| Crystal | Space group | System | Functional | Remark | Result |
|---|---|---|---|---|---|
| a-Si3N4 with 4.3 NH2/nm² and 4.3 NH/nm² | - | F atom (bonded to Cl; accepting an H bond from N; one of 3 alike) of intact adsorbed ClF3, coverage 0.86 per nm² | r2SCAN ΔSCF on r2SCAN+rVV10 geometries | not checked against measurements; one small patch, and a learned potential made the glass; the surface is metastable, as it has a lower form; at best metastable, as a reacted form is lower | initial-state part of the F 1s shift (relative to F bonded to Cl in gaseous ClF3, a mean over 3 such atoms) -2.77 eV |
| gas-phase dissociative ionization e⁻ + RhCp(CO)(thf) → Rh(CO)(thf) + Cp⁺ + 2 e⁻ | - | thf: tetrahydrofuran | B2GP-PLYP-D3(BJ)//ωB97X-D3(BJ) | not checked against measurements | thermochemical threshold energy at 0 K 11.26 eV |
| bare Ge(001)-(2×1) surface, biaxial strain −3.0% | - | reaction Si2H6(g) → SiH3* + SiH3* (dissociative adsorption; the two halves go to the two atoms of one dimer) at whichever two nearby dimer atoms give the lowest path (bare Ge and bare Ge), 2.41 nm² cell | transition-state theory on rev-vdW-DF2//r2SCAN+rVV10 | r2SCAN+rVV10 missed its lab check on barriers; a lower path may exist | log10 of the rate of crossing the barrier in s⁻¹ (from the gas at 1 Torr, per free site, 300 °C) -3.7; log10 of the rate of crossing the barrier in s⁻¹ (from the gas at 1 Torr, per free site, 400 °C) -2.8; log10 of the rate of crossing the barrier in s⁻¹ (from the gas at 1 Torr, per free site, 500 °C) -2.2; log10 of the rate constant of crossing the barrier in s⁻¹ (from the adsorbed state, 300 °C) 3.2; log10 of the rate constant of crossing the barrier in s⁻¹ (from the adsorbed state, 400 °C) 4.5; log10 of the rate constant of crossing the barrier in s⁻¹ (from the adsorbed state, 500 °C) 5.5 |
| ZrHfO4 | Pc, no. 7 | pair made of a substitutional La impurity at the Zr site and an interstitial H atom, polar orthorhombic phase, Hf and Zr in alternate (001) planes, charge +1, spin 1/2, about C1 symmetry, nucleus: O with 1 O at 2.07 Å, 2 Hf at 2.19 to 2.34 Å and 2 Zr at 2.22 to 2.26 Å, 2.07 Å from the atom with the most spin | PBEsol on HSE06 geometries | a lower, rearranged state exists | isotropic ¹⁷O hyperfine coupling a -50.2 MHz; axial ¹⁷O hyperfine coupling b (A∥ = a + 2b) -57.2 MHz; quadrupole coupling eQVzz/h of ¹⁷O -5.37 MHz; net spin on the atom (in its Voronoi cell) 0.362 electrons |
| low quartz (SiO2) | - | pair made of a substitutional Ga impurity at the Si site and a substitutional Zr impurity at the Si site, net spin 1 μB at charge 0 and 0 μB at charge -1 | DFT-HSE06 | the pair isn't bound at some charges; such values missed their lab check | relaxation energy (charge 0, from the geometry of charge -1) 1.15 eV; Huang Rhys factor (charge 0, from the geometry of charge -1) 38; effective phonon energy (charge 0, along the 0/-1 configuration coordinate) 23 meV; relaxation energy (charge -1, from the geometry of charge 0) 1.63 eV; Huang Rhys factor (charge -1, from the geometry of charge 0) 51; effective phonon energy (charge -1, along the 0/-1 configuration coordinate) 27 meV |
| BiSbTe3 | P2/m, no. 10 | substitutional Si impurity at the Te site, an ordered alloy, on the 2n site with 1 Sb + 2 Bi neighbours at a mean 3.04 Å | DFT-HSE06 | an unsure finite-size correction; spin-orbit coupling matters here, and is left out; this method missed its lab check | transition level above valence band (0/-2) 0.24 eV; transition level below conduction band (0/-2) 0.40 eV |
| Cl on O's site in amorphous InGaZnO4 | - | at an O site originally bonded to Ga at 1.83 Å, Zn at 1.93 Å, Zn at 1.96 Å, Fermi level at the conduction band minimum, against ½Cl2 and ½O2 | DFT-r2SCAN | a learned potential made the glass; not checked against measurements; one site in one model; includes a lasting rearrangement of the glass | formation energy (charge +1) -0.22 eV |
| hydroxylated (-111) face of monoclinic-phase HfO2 with singly coordinated OH at 2.3 nm⁻² and bridging OH at 2.3 nm⁻² | - | those unreacted O-H bonds that were held in place (3 per cell) around the step O-H* + SiH3(NSi2H6) → O-SiH3* + disilazane, 1.3 nm² cell | finite-field PBEsol | not checked against measurements; each bond is taken as a local mode | summed infrared intensity of their stretches (before the step, field normal to the surface) 62 km/mol |
| hydroxylated β-Ga2O3(010), with 5.8 terminal OH and 5.8 bridging OH per nm² | - | Ta atom (in C8H24N4Ta; bonded to 4 N, and to O of the surface) of the adsorbed product of the step O-H* + Ta(NMe2)5 → O-Ta(NMe2)4* + HNMe2, coverage 0.73 per nm² | r2SCAN ΔSCF on r2SCAN+rVV10 geometries | its lab check passed, but had no case like this; its calibration, in a metal, may not carry over; the product may have lower forms; less sure for a transition metal in a compound | core-level Ta 4f7/2 binding energy (from the vacuum level of the adsorbate-free surface, calibrated to one measured line) 29.21 eV |
| wurtzite ZnO | P63mc | Cu on Zn's site next to Mg on Zn's site, charge +1, spin 1, about C1 symmetry, nucleus: O with 1 Cu at 1.89 Å and 3 Zn at 1.99 to 2.04 Å, 1.89 Å from the atom with the most spin | DFT-HSE06 | - | isotropic ¹⁷O hyperfine coupling a -11.2 MHz; axial ¹⁷O hyperfine coupling b (A∥ = a + 2b) -8.72 MHz; quadrupole coupling eQVzz/h of ¹⁷O -1.93 MHz; field-gradient asymmetry η 0.43; net spin on the atom (in its Voronoi cell) 0.154 electrons; net s spin on the atom (in its PAW sphere) 0.004 electrons |
| layered hexagonal (held flat) AlN with Mg on 25% of the cation sites and Zr on 25% of the cation sites, with the dopants confined to every second basal plane | - | stress-free, Al24Mg12Zr12N48 cell | DFT (LDA) | not checked against measurements | lattice constant a 3.476 Å; lattice constant c 4.337 Å |
| Ge-Ge bond of the germanium cluster model Ge(GeH3)2(OH)-GeH3 undergoing oxidation by peroxyacetic acid plus HF in aqueous solution | - | 3 further explicit waters, etchant at 1 mol/L, its parts already together, multistep oxidation | ωB97M-V/SMD//B3LYP-D4 | this method missed its lab check; probably too high, as this functional overestimates saddles with a long O-O bond; ωB97M-V's barriers for Ge and SiGe are far above those from measured etch rates | Gibbs energy barrier at 25 °C (largest rise from the reactants or any minimum reached first) 100.9 kJ/mol; log10 of the Eyring rate per bond in s⁻¹ (25 °C, 1 mol/L of preassociated etchant) -4.9 |
| clean (111)A surface of GaAs with 2×2 reconstruction | - | neutral N atom on As's site, 1.66 nm² cell | r2SCAN+rVV10 | this method missed its lab check | segregation energy from the sixth atomic layer to the second atomic layer (a fourfold site) (negative if favourable) 0.19 eV; segregation energy from the sixth atomic layer to the second atomic layer (a threefold site) (negative if favourable) -0.33 eV; segregation energy from the sixth atomic layer to the fourth atomic layer (negative if favourable) 0.15 eV |
| diamond cubic Si | Fd-3m, no. 227 | pair made of a substitutional Bi dopant and a substitutional Se dopant, in its lowest form at each charge | DD-r2SCAN | - | lowest principal value of the elastic dipole (positive if it expands the crystal) (charge 0) 8.7 eV; middle principal value of the elastic dipole (positive if it expands the crystal) (charge 0) 8.7 eV; highest principal value of the elastic dipole (positive if it expands the crystal) (charge 0) 15.9 eV |
| Re | P63/mmc, no. 194 | substitutional Au dopant | DFT-r2SCAN | not checked against measurements | solution energy (against bulk Au) 0.85 eV |
| gas-phase reaction Hf(CH3O)(MeCp)2(CH3) + HOSiH2OSiH2OH → Hf(OSiH2OSiH2OH)(MeCp)2(CH3) + CH3OH | - | path: proton relay through the neighboring OH; second reactant: a molecular model of a pair of neighbouring silanols; surface modeled: silica | PBE0-D3(BJ)//ωB97X-D3(BJ) | not checked against measurements; the direct proton transfer may be lower | activation enthalpy at 298 K (from separated reactants, singlet path) -12.5 kJ/mol |
| reaction Hf(MeCp)(NH)* → Hf(MeCp)* + NH* on Hf/N-terminated HfN(100) | - | - | harmonic transition-state theory on optB88-vdW//rev-vdW-DF2 | the same calculation in rev-vdW-DF2 missed its lab check on barriers | log10 of the forward rate constant in s⁻¹ (200 °C) -11.9; log10 of the forward rate constant in s⁻¹ (300 °C) -7.6; log10 of the forward rate constant in s⁻¹ (400 °C) -4.6; log10 of the backward rate constant in s⁻¹ (300 °C, per site at unit coverages) 9.3 |
| SiC | P63mc, no. 186 | W substituting for Si at the C-core basal-plane 90° Shockley partial, 4H polytype, Burgers vector 1/3⟨1-100⟩, line along ⟨11-20⟩, glide plane (0001), core structure: glide set, with the double-period reconstruction, one defect per 12.3 Å of line | HSE06 on r2SCAN geometries | the same calculation in r2SCAN missed its lab check in Si | binding energy to the dislocation (positive if they attract, Fermi level 0.49 eV above the valence band) 0.80 eV; binding energy to the dislocation (positive if they attract, Fermi level 2.91 eV above the valence band) 2.83 eV |
| MoSi2 | I4/mmm | randomly placed Mo atoms on Si sites, 3.2 per 100 lattice sites, or 5% of the Si sites, begun with parallel moments | DFT-PBEsol | relaxed without spin | root-mean-square displacement of the atoms from their lattice sites 0.09 Å; largest principal strain against the perfect crystal at equal volume (in any cell, uncertain by up to 2 points) 0.6 % |
| reaction Rh(acac)(cod)* + O* → Rh(cod)* + CH3C(O)2CHC(CH3)O* on Rh(100) | - | acac: acetylacetonate, cod: 1,5-cyclooctadiene | harmonic transition-state theory on r2SCAN+rVV10//rev-vdW-DF2 | the same calculation in rev-vdW-DF2 missed its lab check on barriers; only an estimate, as no saddle converged | log10 of the forward rate constant in s⁻¹ (200 °C, per site at unit coverages) 1.8; log10 of the forward rate constant in s⁻¹ (300 °C, per site at unit coverages) 3.6; log10 of the forward rate constant in s⁻¹ (400 °C, per site at unit coverages) 4.9; log10 of the backward rate constant in s⁻¹ (300 °C, per site at unit coverages) 7.9 |
| α-Al2O3 | R-3c | Cl on O's site next to Ge on Al's site, charge -1, spin 1/2, about C1 symmetry, nucleus: O with 4 Al at 1.86 to 1.99 Å, 2.81 Å from the atom with the most spin | DFT-HSE06 | - | isotropic ¹⁷O hyperfine coupling a -55.4 MHz; axial ¹⁷O hyperfine coupling b (A∥ = a + 2b) -5.37 MHz; quadrupole coupling eQVzz/h of ¹⁷O 2.30 MHz; field-gradient asymmetry η 0.30; net spin on the atom (in its Voronoi cell) 0.049 electrons; net s spin on the atom (in its PAW sphere) 0.006 electrons |
| Al2Pt | Fm-3m, no. 225 | Sb diffusion by exchange with a vacancy, on Al's site, paired with a vacancy of Al, rich limits set by the pure elements or spontaneous vacancies, ignoring other compounds | PBEsol on r2SCAN geometries | the same calculation in r2SCAN missed its lab check; diffusion in real samples may be far faster | activation energy of diffusion with equilibrium vacancies (Pt-rich) 2.13 eV; activation energy of diffusion with equilibrium vacancies (Al-rich) 3.43 eV |
| N dangling bond backed by three Ga, with the N replaced by Se, near the Si3N4/polar Al0.25Ga0.75N interfaces | - | 1.0 Å into the Al0.25Ga0.75N from interface 2, the N face, (000-1), of Al0.25Ga0.75N against Si3N4 | DFT-HSE06 | one site in one model; this method missed its lab check | isotropic N-14 hyperfine coupling of the atom with the most spin (charge state +1) 49.7 MHz |
| pristine tantalum (110) substrate | - | In atom (in CH3In; bonded to C, and to 3 Ta of the surface) of reacted InMe3 (split into CH3In (on Ta) and 2 × CH3 (on Ta)), coverage 0.81 per nm² | r2SCAN on r2SCAN+rVV10 geometries | other products may be lower | Bader charge of In (ground state) 0.18 e; Bader charge of In (with the core hole, counting its charge) -0.03 e; adsorbate's gain of Bader electrons with the core hole (which overstates the charge transfer) 1.18 |
| amorphous In-Ga-Zn oxide (In:Ga:Zn = 2:1:2) | - | In atom (bonded to 6 O; 3.22 Å from the defect) at interstitial H (charge +1; as a hydroxyl; nearest metals Zn at 2.5 Å, Zn at 2.6 Å, In at 2.8 Å, In at 2.8 Å and In at 3.2 Å) | DFT-r2SCAN | such values missed their lab check, which had only other elements; a learned potential made the glass; includes a lasting rearrangement of the glass; the sign means little, as η is near 1 | quadrupole coupling C_Q of ¹¹⁵In -270 MHz; field-gradient asymmetry η 0.91 |
| SiH4* dissociation into SiH3* and H* on Si-terminated Mo3Si(110) with 6.7 preadsorbed I atoms per nm² | - | 1.35 nm² cell | optB88-vdW//rev-vdW-DF2 | not checked against measurements; an adsorbed state may be short-lived | reaction energy (each species adsorbed separately) 0.49 eV |
| reaction Si2H6* → SiH3SiH2* + H* on Si-terminated MnP-type RhSi(011) (axes b < a < c) precovered with 4.4 CH2CHCH2 per nm² | - | 1.58 nm² cell | harmonic transition-state theory on r2SCAN+rVV10//rev-vdW-DF2 | the same calculation in rev-vdW-DF2 missed its lab check on clean surfaces' barriers; the barrier may be too high, as the path starts above the reactants' lowest state; the layer rearranges into a higher form than its reference, and a lower one may exist; the saddle is mainly another motion than the bond's breaking | log10 of the reaction probability per collision from the gas (300 °C, if the layer doesn't block it) -10.9 |
| pristine Mo(110) slab | - | band of the antisymmetric W-F stretch of F bonded to Mo and W (mixed with the Mo-F stretch of F bonded to Mo and W; one mode per cell) at the reacting site after the step WF4* → WF3* + F* (earlier: WF6 dissociates at its bond to F, then the fragment gives F to the face), 1.1 nm² cell | DFT-PBEsol | such values missed their lab check in r2SCAN+rVV10; the product may have lower forms | harmonic wavenumber 489 cm-1 |
| In-Zn-O in the amorphous phase (In:Zn at. ratio 1:2) | - | Zn atom (bonded to 4 O at 1.94 to 2.06 Å), defect-free, quenched sample 5 | r2SCAN with semicore states | such values missed their lab check; a learned potential made the glass | quadrupole coupling C_Q of ⁶⁷Zn 40.2 MHz |
| Al8SbAs7 | F-43m | Pb on Al's site, an ordered alloy, on the 16e site with 4 As neighbours at a mean 2.48 Å | DD-RSH-CAM | - | distance from the Pb atom to its nearest neighbour, As (charge +1) 2.67 Å; displacement of the Pb atom from the lattice site (charge +1) 0.05 Å; distance from the Pb atom to its nearest neighbour, As (charge 0) 2.75 Å; displacement of the Pb atom from the lattice site (charge 0) 0.03 Å; distance from the Pb atom to its nearest neighbour, As (charge -1) 2.81 Å; displacement of the Pb atom from the lattice site (charge -1) 0.41 Å |
| reaction Cu(CH3C(O)CHC(CH2)O)(acac)* → Cu(acac)* + CH3C(O)CHC(CH2)O* on Al/Cu-terminated η2-CuAl(001) (axes b < c < a) | - | acac: acetylacetonate | harmonic transition-state theory on optB88-vdW//rev-vdW-DF2 | the same calculation in rev-vdW-DF2 missed its lab check on barriers | log10 of the forward rate constant in s⁻¹ (200 °C) -0.3; log10 of the forward rate constant in s⁻¹ (300 °C) 2.1; log10 of the forward rate constant in s⁻¹ (400 °C) 3.7; log10 of the backward rate constant in s⁻¹ (300 °C, per site at unit coverages) -4.1 |
| In-Ga-O in the amorphous phase (In:Ga at. ratio 1:1) | - | O atom (bonded to 1 In and 3 Ga at 1.94 to 2.25 Å), defect-free, quenched sample 8 | LAK on r2SCAN geometries | such values missed their lab check; a learned potential made the glass | quadrupole coupling C_Q of ¹⁷O 4.14 MHz |